Calculated properties

Within r2SCAN, Ba7CaIr2O12 [R32] is found to have a mean Bader effective charge Q_B of Ba of 1.52 e, a mean Bader effective charge Q_B of Ca of 1.52 e, a mean Bader effective charge Q_B of Ir of 1.58 e and a mean Bader effective charge Q_B of O of -1.28 e. Within HSE06, barium hexafluorohafnate [No. 166] is found to have a computed band gap of 9.3 eV. uranyl selenate [No. 14] was studied in r2SCAN, where its enthalpy of formation equals -1.9 eV/atom. Experimentally, UO2(SeO4) (phase not stated) has a formation enthalpy of -1539.3 kJ/mol (298.15 K). Rb2NaAl2(PO4)3 [No. 14] was studied in r2SCAN, where its enthalpy of formation equals -2.7 eV/atom. Y3Ge5 [Fdd2] was studied in r2SCAN, where its shear elastic modulus equals 46.5 GPa, its Young's modulus of elasticity equals 116 GPa, its lateral contraction ratio ν equals 0.25, its crystal density equals 6.08 g/cm^3, its bulk modulus (K) equals 78.2 GPa and its A^U equals 0.20. Fe4Co [No. 166] was studied in r2SCAN, where its lightness (L*) equals 79, its a* coordinate in CIELAB color space equals 1, its b* (CIELAB color) equals 4 and its C* value in CIELAB color space equals 4. Within r2SCAN+U shifted to the HSE06 gap, Fe10OF19 [No. 1] is found to have a principal refractive index at 589 nm (39° from a) of 1.60, a RI at 589 nm (36° from the c axis) of 1.62 and a 589 nm refractive index along an indicatrix axis inclined at 40° to b of 1.71. Within r2SCAN+rVV10, YbAl2Cl8 [No. 142] is found to have an average atomic basin volume of ytterbium from Bader analysis of 16.6 Å3, an average atomic basin volume of aluminum from Bader analysis of 4.5 Å3 and an average atomic basin volume of chlorine from Bader analysis of 33.9 Å3.